harmonic transition-state theory on r2SCAN+rVV10//rev-vdW-DF2 gives the reaction Mo(PhMe)2* → Mo(PhMe)* + PhMe* on Mo(110) (remark: the same calculation in rev-vdW-DF2 missed its lab check on barriers; the path may rise further; only an estimate, as no saddle converged) a 200 °C forward rate constant, log10(k/s⁻¹) of 0.1, a 300 °C forward rate constant, log10(k/s⁻¹) of 2.1, a 400 °C forward rate constant, log10(k/s⁻¹) of 3.5, a log10 kb (s⁻¹ per site, unit coverages) at 300 °C of -28.9 and a log10 of the reaction probability per gas-surface collision at 300 °C of 0.0.
harmonic transition-state theory on r2SCAN+rVV10//rev-vdW-DF2 predicts that the conversion of adsorbed NH₃ and adsorbed oxygen into adsorbed NH₂ and adsorbed OH on Ir(211) (remark: the same calculation in rev-vdW-DF2 missed its lab check on barriers; the barrier may be too low, as DFT didn't follow the whole path) has a base-10 logarithm of the per-site forward rate constant in s⁻¹ at 200 °C and unit coverages of 4.2, a base-10 logarithm of the per-site forward rate constant in s⁻¹ at 300 °C and unit coverages of 5.6, a base-10 logarithm of the per-site forward rate constant in s⁻¹ at 400 °C and unit coverages of 6.6 and a log10 kb (s⁻¹ per site, unit coverages) at 300 °C of 2.6.